First-principles data

At the r²SCAN with half a core hole level, an O atom (neighbours In at 2.11 Å (which has 6 O), In at 2.12 Å (4 O), Zn at 2.13 Å (4 O), In at 2.28 Å (3 O); 3.35 Å from the defect) at an O vacancy (charge 0; the missing O was bonded to 3 In; nearest metals In at 1.3 Å, In at 1.9 Å, In at 2.5 Å, In at 3.6 Å and In at 3.6 Å) in a-InGaZnO (In:Ga:Zn = 10:1:1) (remark: such values missed their lab check; a learned potential made the glass; includes a lasting rearrangement of the glass) shows a shift of the onset of the O K-edge absorption (relative to the same atom without the defect) of 0.08 eV and a shift of the centroid of the O K-edge absorption (relative to the same atom without the defect) of -0.35 eV. At the r²SCAN ΔSCF on r²SCAN+rVV10 geometries level, a Si atom (in Cl4Si2; bonded to 2 Cl and Si, and to Si of the surface) of reacted Si2Cl6 (split into Cl4Si2 (on Ni and Si) and 2 × Cl (on Si)) on clean NiSi(010) (Pnma setting, b the shortest axis) (adsorption density 0.89 nm⁻²) (remark: its lab check passed, but had no case like this; the thin slab distorts; the surface is metastable, as it has a lower form; other products may be lower) shows a core-level Si 2p3/2 binding energy (from the Fermi level, calibrated to one measured line) of 100.92 eV, a core-level Si 2p3/2 binding-energy shift (relative to the substrate's own line) of 1.35 eV, an initial-state part of the Si 2p3/2 shift (relative to the substrate's own line) of 0.93 eV and a final-state (screening) part of the Si 2p3/2 shift (relative to the substrate's own line) of 0.42 eV.